First-principles data

Within PBEsol at r²SCAN's lattice, Si on Al's site next to a vacancy of N in wurtzite AlN (P63mc) (charge -1, Cs symmetry, local vibrational mode: the highest of 2, mostly of atoms other than the defect's Si, in a phonon gap) (remark: its lab check passed, but had no case like this) is found to have a harmonic frequency of 595 1/cm.
The band of the umbrella of CH3 bonded to Si (3 modes per cell) at the reacting site after the step SiMe3(NMe2) → SiMe3* + NMe2* on Au(111) with no preadsorbed species (cell area 1.2 nm²) was studied in rev-vdW-DF2 (remark: such values missed their lab check in r2SCAN+rVV10; the real surface's full reconstruction is left out; the product may have lower forms), where its intensity-weighted band centre (harmonic) equals 1225 1/cm.
The band of the O-H stretch of weakly hydrogen-bonded OH bonded to Si (one mode per cell) at the reacting site before the step O-H* + O-MoCl4* → (O)2MoCl3* + HCl (earlier: MoCl5 binds at O-H and loses Cl as HCl) on amorphous SiO2 with 4.1 OH/nm² (cell area 1.5 nm²) was studied in DFT (PBEsol) (remark: such values missed their lab check in r2SCAN+rVV10; one small patch, and a learned potential made the glass), where its harmonic vibrational frequency equals 3568 1/cm.
The band of the Mo-O stretch of O bonded to Mo and W (mixed with the W-O stretch of O bonded to Mo and W; one mode per cell) at the reacting site after the step MoO2Cl2 → MoOCl2* + O* on W(110) with no preadsorbed species (cell area 1.1 nm²) was studied in rev-vdW-DF2 (remark: such values missed their lab check in r2SCAN+rVV10; the product may have lower forms), where its harmonic vibrational frequency equals 618 1/cm.